Computed values

crystal  symmetry  system  functional  result  experimental value
K2ReO4  No. 139  -  r2SCAN  bulk modulus K 79 GPa  -
orthorhombic CsSnBr3  Pnma  -  r²SCAN+rVV10  magnetic moment per atom 0.00 μ_B/atom  -
Zr30BeIn4Bi18N  No. 157  -  PBEsol  shear modulus G 57 GPa; elastic modulus 145 GPa  -
Cu2ZnSiTe4  No. 82  -  r2SCAN  calculated smallest direct gap 0.87 eV  Cu2ZnSiTe4 (tetragonal, I-42m): band gap = 1.47 eV
stumpflite (PtSb)  -  (10-10) face, sites: 2  RPA, on RPBE's structures  adsorption energy ΔE_ads of H at the random-phase approximation (RPA) level -0.06 eV; ΔE_ads of CO at the RPA level -0.34 eV; RPA adsorption energy of H relative to that of CO 0.28 eV  -
In36GaBi35O(001)  No. 8  -  r2SCAN  r²SCAN adsorption energy E_ads of molecularly adsorbed H2O -0.49 eV  -
aluminum antimonate  No. 113  -  r²SCAN+rVV10  E_form -2.38 eV per atom  -
AgZn3GaS5  No. 1  -  HSE06  calculated smallest direct gap 2.86 eV; calculated Eg (with SOC) 2.85 eV  -
TlBa2F5  R3m  -  r²SCAN+rVV10  magnetic moment per atom 0.00 μ_B/atom  -
KBa3MgTa3N8  No. 14  -  r2SCAN  ρ 6.42 g cm⁻³; atomisation energy per atom 5.67 eV per atom  -
double perovskite La2CuRhO6  -  -  r2SCAN  shear modulus G 56 GPa; elastic modulus 150 GPa  -
Hg2Cd3SeS4  No. 119  -  r²SCAN+rVV10  bulk modulus K 59 GPa  -